Compound	Space group	Functional	Result
LaOsGe3	I4mm	r2SCAN	interband ε2 (0.5 eV) 9.1; interband ε2 (0.75 eV) 17; interband ε2 (1 eV) 30; interband ε2 (1.25 eV) 23; interband ε2 (1.5 eV) 19; interband ε2 (2 eV) 28
Mg5PdZn2	I4/mcm	r2SCAN	interband ε2 (3 eV) 5.8; interband ε2 (5 eV) 2.0
TaPd6Cu	P4/mmm	r2SCAN	interband ε2 (3 eV) 19; interband ε2 (5 eV) 5.4
BaAg2GaS4	I222	r2SCAN	interband ε2 (3 eV) 1.0; interband ε2 (5 eV) 7.3
YbAgSi	P-62m	r2SCAN	interband ε2 (3 eV) 14; interband ε2 (5 eV) 7.1
La5Ag5Zn2	C2/m	r2SCAN	interband ε2 (0.5 eV) 100; interband ε2 (0.75 eV) 64; interband ε2 (1 eV) 44; interband ε2 (1.25 eV) 29; interband ε2 (1.5 eV) 22; interband ε2 (2 eV) 11
SrAg4In4	I4/m	r2SCAN	interband ε2 (0.5 eV) 67; interband ε2 (0.75 eV) 50; interband ε2 (1 eV) 47; interband ε2 (1.25 eV) 41; interband ε2 (1.5 eV) 36; interband ε2 (2 eV) 27
Y4Ag3Ga	R-3m	r2SCAN	interband ε2 (0.5 eV) 52; interband ε2 (0.75 eV) 29; interband ε2 (1 eV) 18; interband ε2 (1.25 eV) 14; interband ε2 (1.5 eV) 13; interband ε2 (2 eV) 11
NbIr2Cu	I4/mmm	r2SCAN	interband ε2 (0.5 eV) 59; interband ε2 (0.75 eV) 38; interband ε2 (1 eV) 38; interband ε2 (1.25 eV) 36; interband ε2 (1.5 eV) 29; interband ε2 (2 eV) 19
TbS2	P4/nmm	r2SCAN	interband ε2 (0.5 eV) 4.2; interband ε2 (0.75 eV) 1.2; interband ε2 (1 eV) 0.69; interband ε2 (1.25 eV) 0.73; interband ε2 (1.5 eV) 0.84; interband ε2 (2 eV) 0.97
WMo3Te2S6	P-6m2	r2SCAN+rVV10	interband ε2 (3 eV) 15; interband ε2 (5 eV) 12
La6Sb3P2Te	C2/m	r2SCAN+rVV10	interband ε2 (3 eV) 10; interband ε2 (5 eV) 7.9